Mg3CdTe4 (P-43m), Er on Mg's site, an ordered alloy by HSE06 hybrid DFT => distance from the Er atom to its nearest neighbour, Te (charge +1) 2.92 Å, displacement of the Er atom from the lattice site (charge +1) 0.01 Å, distance from the Er atom to its nearest neighbour, Te (charge -1) 2.94 Å, displacement of the Er atom from the lattice site (charge -1) 0.35 Å